| crystal | symmetry | system | theory | result |
|---|---|---|---|---|
| La3NbO7 | Cmcm | +3.6% shear strain between [001] and [100] | SevenNet-l3i5 (machine-learned potential) | ΔE vs. the undeformed cell 4.794 meV per atom; σ_shear 2.784 GPa |
| Ta-Nb-W-Co compound TaNb₂WCo₈ | P3m1 | - | DFT (PBEsol) | calculated band gap 0.00 eV |